[r²SCAN+rVV10] Mg3CdTe4 in P-43m, (100) surface: γ_surf = 0.60 J m⁻²
[r²SCAN] MgAs2O4 in P42/mbc: density ρ = 4.04 g/cm³, formation energy with respect to competing phases = -29 meV atom⁻¹, cohesive energy of the solid = 4.51 eV atom⁻¹
[PBEsol] C3 Cr2 Ta2 in No. 12, (101) facet, spin polarisation off: workfunction = 3.91 eV
[HSE06] palladium(II) oxychloride in No. 141: magnetic moment = 0.00 μB/atom
[r²SCAN] Pt1 Sr1 Zn1 in No. 62: density ρ = 8.86 g/cm³, formation energy with respect to competing phases = 7 meV atom⁻¹, cohesive energy of the solid = 3.75 eV atom⁻¹, density of states at the Fermi energy = 0.30 per eV per atom
[r²SCAN] Hf1 Mo5 Ta6 in No. 71: density ρ = 14.08 g/cm³, formation energy with respect to competing phases = 55 meV atom⁻¹, cohesive energy of the solid = 6.97 eV atom⁻¹, density of states at the Fermi energy = 0.77 per eV per atom
[r²SCAN] Zr2N in P42/mnm, (201) surface: workfunction = 2.97 eV
[HSE06] InAsS4 in P2/m: computed lowest direct bandgap = 0.65 eV